We ran HSE06 on r²SCAN geometries on an O atom (bonded to 2 In and 1 Ga; to 3 In without the defect; 2.16 Å from the defect) at an O vacancy (charge +2; the missing O was bonded to 1 In, 1 Ga and 1 Zn; nearest metals Ga at 1.8 Å, Zn at 1.8 Å, In at 2.2 Å, Zn at 2.8 Å and Zn at 3.3 Å) in amorphous InGaZnO4 with a low mass density of 5.53 g cm⁻³ (remark: such values missed their lab check; a learned potential made the glass) and found that its quadrupole coupling C_Q of ¹⁷O is 7.06 MHz.